First-principles data

At the r2SCAN level, Al4NPAs2 in Pmm2, orthorhombic shows a lattice constant a of 3.743 Å, a lattice constant b of 7.583 Å and a c-axis length of 5.212 Å. According to PBEsol, Mg6RhPt in C2/m, monoclinic has a lattice constant a of 6.239 Å, a lattice constant b of 6.239 Å and a c-axis length of 8.240 Å. At the r2SCAN level, a Sb-for-As substitution (Sb_As) in La2AsSe in I41/amd, tetragonal (1 in 8) shows a lattice constant a of 6.173 Å, a c-axis length of 12.37 Å, a mean distance between the dopant and its 6 nearest neighbours of 3.161 Å and a relative change in volume per atom of 1.226 %. According to r2SCAN, a N-for-O substitution (N_O) (3-fold site) in PdAgO3 in Cmmm, orthorhombic (1 in 18) has a lattice constant a of 7.269 Å, a lattice constant b of 10.41 Å, a c-axis length of 3.099 Å, a mean distance between the dopant and its 3 nearest neighbours of 2.005 Å and a relative change in volume per atom of -0.348 %. According to HSE06, P substituting for O (site 4 of 4) in BaCaC2O6 in P21/m (1 in 24) has a lattice constant a of 6.592 Å, a lattice constant b of 5.283 Å, a c-axis length of 8.566 Å, a mean dopant–nearest-neighbour distance of 1.750 Å and a relative change in volume per atom of 5.583 %. According to r2SCAN, Ti5Al11 in P4mm has a lattice constant a of 3.907 Å and a c-axis length of 16.43 Å. At the r2SCAN level, Mg15AlPt8 in Imm2, orthorhombic shows a lattice constant a of 8.863 Å, a lattice constant b of 11.23 Å and a c-axis length of 8.969 Å. According to r2SCAN, YPtSn in P31m, trigonal has a lattice constant a of 7.485 Å and a c-axis length of 4.015 Å. According to PBEsol, NpAl2 in Fd-3m, cubic has a lattice constant a of 7.644 Å. Experimentally, it has a = 7.785 Å (cubic Laves phase). At the r2SCAN+D3(BJ) level, a Pb-for-Sb substitution (Pb_Sb) (site 2 of 4) in Bi2Sb4Te9 in P3m1, trigonal (1 in 12) shows a lattice constant a of 4.316 Å, a c-axis length of 31.19 Å, a mean distance between the dopant and its 6 nearest neighbours of 3.207 Å and a relative change in volume per atom of -0.071 %. At the r2SCAN level, a Te-for-As substitution (Te_As) in Al6N3P2As in Pm, monoclinic (1 in 4) shows a lattice constant a of 6.130 Å, a lattice constant b of 3.487 Å, a c-axis length of 8.484 Å, a mean distance between the dopant and its 4 nearest neighbours of 2.556 Å and a relative change in volume per atom of 1.062 %. At the PBEsol level, an Ir-for-Co substitution (Ir_Co) in FeCoSi in Pnma, orthorhombic (12.5% Ir) shows a lattice constant a of 4.835 Å, a lattice constant b of 3.730 Å, a c-axis length of 7.089 Å, a mean distance between the dopant and its 13 nearest neighbours of 2.572 Å and a relative change in volume per atom of 1.696 %. According to r2SCAN, a Cl-for-O substitution (Cl_O) (next to 1 W) in WO3 (tungstic oxide) in P63/mcm, hexagonal (1 in 18) has a lattice constant a of 7.450 Å, a c-axis length of 7.509 Å, a mean dopant–nearest-neighbour distance of 2.454 Å and a relative change in volume per atom of 4.043 %. At the HSE06 level, a Sn-for-Ge substitution (Sn_Ge) in Ba2GeP2 in P21/c, monoclinic (1 in 8) shows a lattice constant a of 8.631 Å, a lattice constant b of 9.590 Å, a c-axis length of 7.554 Å, a mean distance between the dopant and its 3 nearest neighbours of 2.517 Å and a relative change in volume per atom of 0.959 %. At the PBEsol level, RhNi in I41/amd, tetragonal shows a lattice constant a of 3.603 Å, a c-axis length of 7.392 Å, a D_calc of 11.19 g cm⁻³, a mean NN distance of 2.547 Å and a smallest interatomic separation of 2.547 Å. According to r2SCAN, Ga2Al3As2Sb3 in R3m has a lattice constant a of 4.225 Å, a c-axis length of 51.73 Å, a D_calc of 4.582 g cm⁻³, a mean NN distance of 2.550 Å and a smallest interatomic separation of 2.462 Å. According to r2SCAN, a Cs-for-K substitution (Cs_K) in KAcCl4 in P4/mmm, tetragonal (1 in 4) has a lattice constant a of 5.012 Å, a c-axis length of 7.600 Å, a mean distance between the dopant and its 8 nearest neighbours of 3.354 Å and a relative change in volume per atom of 3.597 %. According to r2SCAN, PtCo2Cu2Al5 in C2/m, monoclinic has a lattice constant a of 11.95 Å, a lattice constant b of 4.000 Å, a c-axis length of 6.664 Å, a D_calc of 7.082 g cm⁻³, a mean NN distance of 2.435 Å and an interaxial angle β in the conventional cell of 122.2 degrees. According to PBEsol, a Cr-for-Ti substitution (Cr_Ti) (site 1 of 2) in HfTi2NbN4 in P4mm, tetragonal (1 in 8) has a lattice constant a of 3.071 Å, a c-axis length of 8.624 Å, a mean distance between the dopant and its 6 nearest neighbours of 2.121 Å and a relative change in volume per atom of -0.477 %. At the r2SCAN level, Ba5InSi2 in I4/mcm, tetragonal shows a lattice constant a of 8.617 Å and a c-axis length of 17.45 Å. At the r2SCAN level, S substituting for Se (next to 3 Ba and 3 La) in BaLa2Se3 in P-3m1 (1 in 12) shows a lattice constant a of 4.394 Å, a c-axis length of 10.94 Å, a mean distance between the dopant and its 6 nearest neighbours of 3.112 Å and a relative change in volume per atom of -0.857 %. At the r2SCAN level, Mg6PtIn2 in P31m, trigonal shows a lattice constant a of 8.024 Å and a c-axis length of 3.406 Å. At the r2SCAN level, a C-for-N substitution (C_N) (site 1 of 8) in InGa5Al2N8 in Cm, monoclinic (1 in 16) shows a lattice constant a of 21.70 Å, a lattice constant b of 3.201 Å, a c-axis length of 5.573 Å, a mean distance between the dopant and its 4 nearest neighbours of 2.003 Å and a relative change in volume per atom of 0.679 %. At the r2SCAN level, an In-for-Mn substitution (In_Mn) (next to 4 Br and 2 S) in MnBiS2Br in C2/m, monoclinic (1 in 6) (remark: not the ground state) shows a lattice constant a of 12.72 Å, a lattice constant b of 3.969 Å, a c-axis length of 9.651 Å, a mean distance between the dopant and its 6 nearest neighbours of 2.811 Å and a relative change in volume per atom of 2.068 %. At the r2SCAN level, ZrPd3Ge2 in Pmc21 shows a lattice constant a of 3.734 Å, a lattice constant b of 7.806 Å and a c-axis length of 6.782 Å. At the r2SCAN level, InAl3N3As in Pm, monoclinic shows a lattice constant a of 5.395 Å, a lattice constant b of 3.393 Å and a c-axis length of 6.147 Å. According to r2SCAN, Cs2SrCdAs2 in P-4m2 has a lattice constant a of 5.018 Å, a c-axis length of 8.592 Å, a D_calc of 4.725 g cm⁻³, a mean NN distance of 3.278 Å and an average distance from Sr to its 4 nearest neighbors of 2.998 Å. At the PBEsol level, a Si-for-Ge substitution (Si_Ge) in ScFeGe in I4/mmm, tetragonal (1 in 10) shows a lattice constant a of 3.871 Å, a c-axis length of 12.48 Å, a mean distance between the dopant and its 4 nearest neighbours of 2.343 Å and a relative change in volume per atom of -0.285 %. At the PBEsol level, NpFe4Al8 in I4/mmm, tetragonal shows a lattice constant a of 8.622 Å and a c-axis length of 4.937 Å. According to r2SCAN, a Ge-for-P substitution (Ge_P) (next to 6 Nb) in Ta3Nb5As3P5 in P1, triclinic (1 in 10) has a lattice constant a of 3.398 Å, a lattice constant b of 6.251 Å, a c-axis length of 13.28 Å, a mean distance between the dopant and its 6 nearest neighbours of 2.600 Å and a relative change in volume per atom of 0.663 %. According to r2SCAN, an I-for-Cl substitution (I_Cl) (4-fold site) in KCl3 (potassium trichloride) in P-1, triclinic (1 in 24) has a lattice constant a of 5.479 Å, a lattice constant b of 6.158 Å, a c-axis length of 7.933 Å, a mean distance between the dopant and its 2 nearest neighbours of 2.566 Å and a relative change in volume per atom of 0.942 %. According to r2SCAN, a Nb-for-Hf substitution (Nb_Hf) in HfZrSn in P31m, trigonal (1 in 9) has a lattice constant a of 7.702 Å, a c-axis length of 3.928 Å, a mean distance between the dopant and its 4 nearest neighbours of 2.817 Å and a relative change in volume per atom of -0.635 %.